formula; system; method; remark; result
a-In–Ga–Zn–O with cation ratio In:Ga:Zn = 3:1:1; Zn atom (bonded to 5 O at 1.91 to 2.25 Å), defect-free, quenched sample 4; LAK on r2SCAN geometries; "such values missed their lab check; a learned potential made the glass; the sign means little, as η is near 1"; ⁶⁷Zn quadrupolar coupling constant C_Q 18.2 MHz
SiO2 on Si(111); "O vacancy (charge 0; 5.1 Å into the amorphous SiO2 from the interface; nearest its centre are Si at 1.3 Å, Si at 1.4 Å and O at 2.3 Å) in a stack"; PBEsol on HSE06 geometries; "atoms' shifts narrowly missed their lab check; one small model of the interface"; "initial-state O 1s core-level shift (CLS) in binding energy due to the defect for a single atom at 2.5 Å from its centre (higher in value of 2 inequivalent sites there) 0.04 eV; O 1s ΔBE due to the defect (initial state, single atom, r = 2.6 Å from the defect centre) -0.04 eV; O 1s ΔBE due to the defect (initial state, single atom, r = 2.7 Å from the defect centre) 0.22 eV; O 1s ΔBE due to the defect (initial state, single atom, r = 3.3 Å from the defect centre) 0.12 eV; Si 2p ΔBE due to the defect (initial state, single atom, r = 3.5 Å from the defect centre) 0.11 eV; mean initial-state Si 2p core-level shift (CLS) in binding energy due to the defect for 2 atoms at 3.6 Å from its centre 0.10 eV"